First-principles data

Crystal; Symmetry; Case; Theory; Result
niobium nickel boride (Nb5Ni2B5); No. 63; (011) face, no spin; r2SCAN; work function φ 4.16 eV
Pd-Cu compound Pd2Cu3; No. 139; -; r2SCAN; cell volume per atom 12.9 Å^3/atom
ScSiSe; P4/nmm; -; r2SCAN; "density ρ 4.47 g/cm^3; ΔE vs. competing phases 164 meV/atom; cohesive energy of the solid 4.87 eV atom⁻¹; Fermi-level density of states 0.35 per eV per atom"
Al2AsLiS2; No. 119; temperature: 300; r2SCAN; c-axis phonon thermal conductivity κph at T = 300 K (Boltzmann transport equation, r²SCAN meta-GGA) 12.44 W/m·K
AlC4NSi4(11-20) surface; No. 160; -; r2SCAN; ionization potential 5.07 eV
Cs-Rb-Na-Pb compound Cs6RbNaPb8; No. 205; -; r2SCAN+rVV10; magnetic moment per atom 0.00 μB/atom
niobium indium antimonide (Nb6InSb); No. 200; -; r2SCAN; Fermi-level density of states 1.225 per eV per atom
Hf-Nb-Cu compound HfNb2Cu; No. 129; -; r2SCAN; cell volume per atom 17.4 Å^3/atom
KAu3SnSi2Te6; P312; (10-10) surface; r2SCAN+rVV10; γ_surf 0.27 J m⁻²
Li-Ti-Pt-In compound LiTiPtIn; No. 129; -; r2SCAN; cell volume per atom 16.6 Å^3/atom
Li-Sc-Zn-Al compound LiSc2Zn4Al; No. 123; -; PBEsol; magnetic moment per atom 0.00 μB/atom
spinel GeN4Sn2; -; -; r2SCAN; "minimum Grüneisen parameter of zone-center modes above 50 cm⁻¹ 0.54; Grüneisen parameter γ of the highest Γ-point mode 1.81; slope of wavenumber versus pressure for the highest mode at the Brillouin zone centre 6.60 cm⁻¹ per GPa; frequency of the highest optical mode at q = 0 neglecting LO–TO splitting 741 cm-1; dω/dP of the highest Raman-active mode 6.60 cm⁻¹ per GPa; bulk modulus from hydrostatic compression 203 GPa"